{"formula": "tetragonal CaRhAl5", "sg": "P4/mmm", "xc": "DFT-LDA", "mean density of states in a window of roughly ±0.4 eV centred on E_F [states/eV per atom]": 0.346}
{"formula": "rhombohedral Ta5Nb2C7", "sg": "R-3m", "xc": "HISS", "mean density of states in a window of roughly ±0.4 eV centred on E_F [states/eV per atom]": 0.261}
{"formula": "hexagonal CaRh3Ga2", "sg": "P6/mmm", "case": "Zn substituting for Ga, 1 in 12", "xc": "HSE", "mean density of states in a window of roughly ±0.4 eV centred on E_F [states/eV per atom]": 0.390}
{"formula": "AuZnGe", "sg": "F-43m", "xc": "HSE", "mean density of states in a window of roughly ±0.4 eV centred on E_F [states/eV per atom]": 0.242}
{"formula": "trigonal SnMoSe3Te", "sg": "P3m1", "case": "Bi substituting for Te, 1 in 4", "xc": "r2SCAN+rVV10", "mean density of states in a window of roughly ±0.4 eV centred on E_F [states/eV per atom]": 0.269}
{"formula": "tetragonal Pd5AuIn2", "sg": "I4/mmm", "case": "neutral Au vacancy, 32-atom cell", "xc": "LAK", "mean density of states in a window of roughly ±0.4 eV centred on E_F [states/eV per atom]": 0.430}
{"formula": "tetragonal Sr2La6Li3Mg", "sg": "I4mm", "xc": "r²SCAN", "mean density of states in a window of roughly ±0.4 eV centred on E_F [states/eV per atom]": 1.408, "mixing enthalpy with respect to P4/mmm SrLa3Mg2 and P4/mmm SrLa3Li2 [meV atom⁻¹]": 0.830}
{"formula": "tetragonal Nb3Ru4Al", "sg": "P4/mmm", "xc": "HISS", "mean density of states in a window of roughly ±0.4 eV centred on E_F [states/eV per atom]": 0.423}
{"formula": "rhombohedral Sr3CaHf4Sb8", "sg": "R-3m", "xc": "r²SCAN", "mean density of states in a window of roughly ±0.4 eV centred on E_F [states/eV per atom]": 0.189, "mixing enthalpy with respect to R-3m CaHfSb2 and R-3m SrHfSb2 [meV atom⁻¹]": 4.279}
{"formula": "trigonal MgZrSb2", "sg": "P-3m1", "case": "Cu substituting for Mg, 1 in 9", "xc": "r²SCAN", "mean density of states in a window of roughly ±0.4 eV centred on E_F [states/eV per atom]": 0.300}
{"formula": "trigonal Zr6Al2P", "sg": "P31m", "case": "neutral Al on the P site, 54-atom cell", "xc": "HSE", "mean density of states in a window of roughly ±0.4 eV centred on E_F [states/eV per atom]": 0.712}
{"formula": "monoclinic Pt4CoNiCu8", "sg": "P2/m", "xc": "r²SCAN", "mean density of states in a window of roughly ±0.4 eV centred on E_F [states/eV per atom]": 0.493, "spin polarisation near the Fermi level [%]": -27.81, "largest local magnetic moment (spin contribution) [μ_B]": 1.974, "mixing enthalpy with respect to R-3m Pt2NiCu4 and R-3m Pt2CoCu4 [meV atom⁻¹]": -0.984}